Computed values

Q: What does DFT-r2SCAN give for Nb8Zn intermetallic (space group I4/mmm)?
A: The N_4d(EF) of Nb in states/(eV·Nb atom) is 0.90 and the N_3d(EF) of Zn in states/(eV·Zn atom) is 0.026.

Q: What does DFT-r2SCAN give for CsCu(BF4)2 (space group R-3)?
A: The computed E_gap is 2.2 eV.

Q: What does DFT-r2SCAN give for lithium silver vanadium oxide (LiAg2VO4) (space group I-4)?
A: The heat of formation is -1.7 eV per atom.

Task: estimate the DFT-r2SCAN result for La2Rh2Sn intermetallic (space group P4/mbm).
Answer: reflectivity (450 nm) 52 %, reflectivity (550 nm) 49 %, reflectivity (633 nm) 54 % and reflectivity (650 nm) 57 %

Q: What does r2SCAN+rVV10 give for C18H14F4N2O2 (space group P-1)?
A: The elastic stiffness C24 is -20.3 GPa, the elastic stiffness C25 is -14.7 GPa, the elastic stiffness C26 is 20.6 GPa, the elastic stiffness C34 is -7.1 GPa, the elastic stiffness C35 is -1.3 GPa and the elastic stiffness C36 is 3.6 GPa.

Task: estimate the DFT-r2SCAN result for scandium titanium phosphide (Sc5TiP6) (space group C2/m).
Answer: unscreened intraband plasma energy 3.44 eV, smallest principal Drude plasma energy ħω_p 3.30 eV, ħω of the lowest plasmon 18.03 eV, solar absorptivity of the opaque material 57 %, fraction of daylight transmitted by a 10-nm-thick film 30 % and spectral width of the hyperbolic regime 0.00 eV

Task: estimate the DFT-r2SCAN result for Nb2V3Cr (space group R-3m).
Answer: average Nb Bader charge 0.50 e, average V Bader charge -0.03 e and average Cr Bader charge -0.91 e

Q: What does DFT-r2SCAN give for magnesium cadmium tin oxide (MgCdSnO4) (space group Imma)?
A: The EFG tensor eigenvalue Vzz for Mg is 1.30 ×10²¹ V/m², the asymmetry parameter η of the Mg EFG tensor is 0.75, the absolute value of eQV_zz/h at the magnesium nucleus is 6.25 MHz, the Mg NQR frequency ν_NQR (highest line) is 1.72 MHz, the EFG tensor eigenvalue Vzz for Cd is -3.42 ×10²¹ V/m² and the asymmetry parameter η of the Cd EFG tensor is 0.95.

Task: estimate the DFT-r2SCAN result for the Mössbauer hyperfine parameters of 193Ir in CrNiRhIr intermetallic (space group Pmm2).
Answer: chemical isomer shift of Ir relative to iridium metal 1.08 mm/s

Q: What does DFT-r2SCAN give for HfCu2Ga3 intermetallic (space group Cmmm)?
A: The reflectivity (450 nm) is 53 %, the reflectivity (550 nm) is 55 %, the reflectivity (633 nm) is 54 % and the reflectivity (650 nm) is 53 %.

Q: What does r2SCAN+rVV10 give for tin antimonide (Sn8Sb3) (space group R-3m)?
A: The D(EF) is 0.47 per eV per atom.

Task: estimate the DFT-r2SCAN result for Rb2UO2Cl4·2H2O (space group P-1).
Answer: shear elastic modulus 5.3 GPa, elastic modulus (E) 14.4 GPa, Poisson's ratio (μ) 0.34, volumetric mass density 3.44 g/cm^3, hydrostatic bulk modulus 14.8 GPa and universal elastic anisotropy index 2.3